Simulation summary

Sn2P2S6 [No. 148], p-type transport by r2SCAN + spin-orbit coupling -> absolute Seebeck coefficient S(T = 900 K) at doping level N = 1e+18 cm⁻³ 748 uV/K, absolute Seebeck coefficient S(T = 900 K) at doping level N = 1e+19 cm⁻³ 550 uV/K, absolute Seebeck coefficient S(T = 900 K) at doping level N = 1e+20 cm⁻³ 353 uV/K, absolute Seebeck coefficient S(T = 900 K) at doping level N = 1e+21 cm⁻³ 163 uV/K
PbTe2 [No. 205], p-type transport by HSE06 + spin-orbit coupling -> absolute Seebeck coefficient S(T = 900 K) at doping level N = 1e+18 cm⁻³ 82 uV/K, absolute Seebeck coefficient S(T = 900 K) at doping level N = 1e+19 cm⁻³ 110 uV/K, absolute Seebeck coefficient S(T = 900 K) at doping level N = 1e+20 cm⁻³ 114 uV/K
CdInSbTe [R3m], electrons by r2SCAN + spin-orbit coupling (remark: The undoped crystal's own electrons and holes change the coefficient by 10 μV/K or more up to 10¹⁸ per cm³ at 900 K, and the second set's often at heavier doping and lower temperature too. Those values hang on the gap, and on giving electrons and holes the same relaxation time. r2SCAN usually makes a gap too narrow. HSE06 gives these bands a gap of 0.55 eV) -> absolute Seebeck coefficient S(T = 900 K) at doping level N = 1e+18 cm⁻³ -183 uV/K, absolute Seebeck coefficient S(T = 900 K) at doping level N = 1e+19 cm⁻³ -125 uV/K
InGa2F9 [P321], electrons by r2SCAN + spin-orbit coupling -> absolute Seebeck coefficient S(T = 900 K) at doping level N = 1e+18 cm⁻³ -553 uV/K, absolute Seebeck coefficient S(T = 900 K) at doping level N = 1e+19 cm⁻³ -356 uV/K, absolute Seebeck coefficient S(T = 900 K) at doping level N = 1e+20 cm⁻³ -171 uV/K